The (001) surface of Mg4Co (C2/c) (15.6 Å film) was studied in DFT-PBEsol, where its work function φ equals 3.33 eV. the tetragonal FePt4Zn (1 1 0) surface (P4/mmm) (7.7 Å slab) was studied in DFT-PBEsol, where its work function φ equals 5.22 eV. Within DFT (LDA), the (100) surface of Ca2Ir2Ni (Immm) (6.5 Å film) is found to have a work function φ of 3.09 eV. Within HSE12s, a (110) slab of ordered Mg0.8Zn0.2Ag (~9 Å thick, outermost Mg replaced by In) is found to have a work function φ of 4.44 eV. Within DFT-PBEsol, the tetragonal Mn3Co (1 0 0) surface (I4/mmm) (6.9 Å slab) (remark: doubtful) is found to have a work function φ of 4.05 eV. Within HISS, a (100) slab of Ti2Pt (~8 Å thick, outermost Pt replaced by Cu) is found to have a work function φ of 3.36 eV. the tetragonal InSn3Se4 (1 1 0) surface (P4/mmm) (8.9 Å slab) was studied in HSE03, where its work function φ equals 4.22 eV. the monoclinic SrFeN2 (1 1 0) surface (P21/c) (8.8 Å slab) was studied in DFT (LDA), where its work function φ equals 1.84 eV.